| Crystal | Symmetry | Case | Theory | Distance from Cd to its farthest first-shell neighbor [Å] | Lattice strain Δd/d0 of the (010) planes [%] |
|---|---|---|---|---|---|
| Li2CdGeSe2Te2 | Fmm2, #42 | -1% biaxial strain in the (010) plane | HSE06 hybrid DFT | 2.828 | 0.602 |